Compound, Space group, Theory, Result
Mg5HfPd6, Immm, r²SCAN, density of electronic states at εF 0.42 per eV per atom
Ba6As2NTe, "P21/c, No. 14", r2SCAN+rVV10, mean atomic volume 36.8 Å^3/atom